Simulation summary

Crystal & Symmetry & Case & experiment & Method & Remark & Bulk modulus [GPa] \\
\hline
tetragonal Cr4 Ga3 Hf1 & P4/mmm, no. 123 & - & - & GGA-PBEsol & - & 134 \\
Al5C3N & P63mc & - & - & GGA-PBEsol & - & 170 \\
monoclinic Co3 Fe5 Mn2 & P2/m, no. 10 & - & - & MEAM (force field) & - & 193 \\
tetragonal Be1 Mn1 O2 & I-42d, no. 122 & - & - & GGA-PBEsol & not the ground state & 166 \\
TiV2Ga3 & Cmmm & - & - & HSE06 hybrid DFT & - & 150 \\
tetragonal Ge3 La1 Mg4 & P4/mmm, no. 123 & - & - & GGA-PBEsol & - & 59 \\
V2W4C3N3 & P3m1 & - & - & GGA-PBEsol & - & 375 \\
tetragonal Ga2 Ti3 & P4/mbm, no. 127 & - & - & DFT-LDA & - & 139 \\
rhombohedral Li2 Na2 P2 Sr1 & R-3m, no. 166 & - & - & MACE-MPA-0 (machine-learned potential) & - & 42 \\
tetragonal Ir1 Ni2 Ta1 & P4/mmm, no. 123 & - & - & r2SCAN meta-GGA & - & 273 \\
tetragonal Cu5 Pt3 & P4/mmm, no. 123 & - & - & SevenNet-l3i5 (machine-learned potential) & - & 172 \\
KGaGeO4 & I-4 & - & - & GGA-PBEsol & - & 46 \\
rhombohedral Ba1 Bi2 Hf1 O6 & R3, no. 146 & - & - & MACE-MPA-0+D3(BJ) (machine-learned potential) & - & 105 \\
rhombohedral Al3 Ir3 Si1 & R-3m, no. 166 & at the lattice parameters of Co₃Al₃Si & - & r2SCAN meta-GGA & - & 424 \\
rhombohedral Mg1 Pb3 Se4 & R-3m, no. 166 & - & - & PET-OMAD-S (machine-learned potential) & - & 51 \\
fluorite-type tin dioxide & Fm-3m, no. 225 & - & SnO2 (rutile, P42/mnm): bulk modulus = 218 GPa (K' assumed 7) & GGA-PBEsol & - & 209 \\
ZrRh2Cu & I4/mmm & - & - & SevenNet-0 (machine-learned potential) & - & 200 \\
hexagonal Al2 Fe1 Nb6 & P-62m, no. 189 & - & - & PET-OMat-S (machine-learned potential) & - & 166 \\
monoclinic Br4 Ge1 Mn1 & C2/m, no. 12 & at the lattice parameters of MnGeCl₄ & - & r2SCAN+rVV10 & - & 54 \\
cubic F6 Mn1 Tc1 & Fm-3m, no. 225 & ferromagnetic configuration & - & GGA-PBEsol & - & 82 \\
trigonal C1 Cl2 La2 & P-3m1, no. 164 & - & - & rVV10 & - & 37 \\
monoclinic Al4 As1 N1 P2 & Pm, no. 6 & at the lattice parameters of Ga₄NP₂As & - & GFN1-xTB (tight binding) & - & 52 \\
tetragonal Cu4 Mg3 Sn1 & I4/mmm, no. 139 & - & - & PET-OMat-S (machine-learned potential) & - & 74 \\
hexagonal Ca1 Cu3 Si2 & P6/mmm, no. 191 & - & - & GGA-PBEsol & - & 104 \\
rhombohedral H6 Mg1 Sn1 & R-3, no. 148 & - & - & r2SCAN meta-GGA & - & 23 \\
monoclinic Ru2 V3 & C2/m, no. 12 & - & - & MACE-MPA-0 (machine-learned potential) & - & 244 \\
rhombohedral Br2 Pb2 S1 & R-3m, no. 166 & - & - & DFT-LDA & - & 36 \\
monoclinic Ca2 Cr1 O6 Sb1 & C2/m, no. 12 & - & - & MACE-MPA-0+D3(BJ) (machine-learned potential) & - & 163 \\
orthorhombic Au1 S3 Sc1 Sn1 & Cmcm, no. 63 & - & - & PET-OMat-S (machine-learned potential) & - & 46 \\
rhombohedral Ag7 Cu1 & R-3m, no. 166 & - & - & MEAM (force field) & - & 114 \\
tetragonal Cu1 O2 Rb5 Te1 & P4/mmm, no. 123 & at the lattice parameters of Cs₅CuO₂Te & - & GGA-PBEsol & - & 11 \\
Cs2RbZn12As9 & Cmmm & - & - & PET-MAD-S 1.6 (machine-learned potential) & - & 38 \\